Calculated properties

Q: What does r²SCAN molecular dynamics give for a primary N recoil in cubic BN (F-43m) (32.6 eV transferred to an atom coordinated to 4 B, single event, 184 atoms per cell, 0 K, initial momentum along [0.75 0.4 1], 54° off the direction to a bonded atom, N lying 2.4 Å downrange at a lateral offset of 0.9 Å)?
A: The number of surviving B vacancies is 0.00, the number of surviving N vacancies is 1, the residual misplaced atom count (interstitial, shifted or anti-site) is 2, the like-atom replacement count is 0.00 and the final displacement of the primary knock-on atom is 2.2 angstrom.